Computed values

DFT-LDA predicts that Li2CuAsS4 in I-42m has a B0 of 52 GPa. GGA-PBEsol predicts that ordered Cd0.25Zn0.75Te0.5Se0.5 in Amm2 has a B0 of 53 GPa. PET-MAD-S 1.6 (machine-learned potential) gives MgZnSe2 in R-3m a B0 of 71 GPa. rigid-ion Morse (force field) predicts that ordered Sn0.75Si0.25O2 in Immm has a B0 of 226 GPa. GGA-PBEsol predicts that BaZn4La in F-43m has a B0 of 51 GPa. GGA-PBEsol gives V2GaC in R-3m a B0 of 183 GPa. PET-MAD-S 1.6 (machine-learned potential) predicts that ZnSiN2 in R-3m has a B0 of 249 GPa. SevenNet-0 (machine-learned potential) predicts that RbIrF6 in R-3m has a B0 of 15 GPa. SevenNet-0 (machine-learned potential) predicts that MoIr7 in Fm-3m has a B0 of 322 GPa. GGA-PBEsol gives TiNi2Si2 in I4/mmm a B0 of 181 GPa. DFT-LDA gives GaAlPBi in Pmm2 a B0 of 63 GPa. HSE predicts that BaSrCd4Ag2Zn2 in Amm2 has a B0 of 40 GPa. PET-OMat-S (machine-learned potential) gives Zr2CrFe3 in R-3m (remark: not the ground state) a B0 of 115 GPa. rVV10 gives MgTiAuLi in F-43m a B0 of 84 GPa. GGA-PBEsol gives Rb2K2Sr3CaBi4 in Fmm2 a B0 of 15 GPa. PET-OMAD-S (machine-learned potential) gives MgMoRh2 in P4/mmm a B0 of 169 GPa. MACE-MPA-0 (machine-learned potential) predicts that Mn3Pb in P6_3/mmc has a B0 of 14 GPa. GGA-PBEsol predicts that Ta2MoAlN2 in P4/nmm has a B0 of 250 GPa. GGA-PBEsol predicts that InGa2Sn in Fm-3m has a B0 of 52 GPa. GGA-PBEsol predicts that CuAl6Si2 in P-62m has a B0 of 95 GPa. GGA-PBEsol predicts that Ti3CuAl2 in P2/m has a B0 of 126 GPa. PET-MAD-S 1.6 (machine-learned potential) predicts that ordered PbZnSe0.5S0.5Te in Pm has a B0 of 37 GPa. GGA-PBEsol gives CaZn2Sn in Fm-3m a B0 of 49 GPa. GGA-PBEsol gives AcAg2BSe3S in P1 a B0 of 68 GPa.